DFT results

At the MACE-MPA-0 (machine-learned potential) level, a substitutional In impurity at the Si site (InSi) (site 2 of 3) in Ge11Si3 (Cm) (site fraction 1/9) shows a substitution energy of 0.66 eV.
According to r2SCAN+D3(BJ), a substitutional Ga impurity at the Si site (GaSi) (site 5 of 5) in Ti8Si7Ge (P2/m) (site fraction 1/14) (remark: doubtful: it includes the strain energy of another functional's geometry) has a substitution energy of 0.08 eV.
According to PBE, a (010) slab of MoZrHf2C4 (C2/m) (t_film = 6.5 Å) has a work function of 3.64 eV.
According to WC, a (100) slab of PbSbS2Br (C2/m) (t_film = 13.7 Å) has an electron affinity of 4.17 eV.
According to AM05, Pd5Sr (P6/mmm) has a density of states within about 0.4 eV of the Fermi level of 0.866 states/eV per atom.
According to PBE+D3, Zn2Mg5O7 (C2/m) has a hole mass (harmonic mean over directions) of 1.540 m_e.
According to PBE, GeSi11 (P3m1) has a lattice constant a of 3.873 Å and a lattice constant c of 19.20 Å.
According to RPBE, the (010) surface of FeB-type TiSi (Pnma) (7.2 Å film) has a computed band gap of 0.00 eV. Measurements on bulk TiSi (Pnma) find a band gap of 0 eV (metallic, no gap).
According to r2SCAN+D3(BJ)-ATM, a (110) slab of chalcopyrite InAgSe2 (I-42d) (t_film = 6.4 Å) has an ionization energy of 5.89 eV.
According to PBE, a (110) slab of Al3NiRu (I4mm) (t_film = 8.7 Å) has a computed band gap of 0.00 eV.
At the PBE level, TaZrBa2O6 (Fm-3m) (remark: doubtful) shows a density of states within about 0.4 eV of the Fermi level of 0.175 states/eV per atom.
At the PBE0@PBE level, a freestanding sheet of Sb2Se2Te (R3m) (2-layer) (remark: doubtful) shows an electron affinity of 4.81 eV.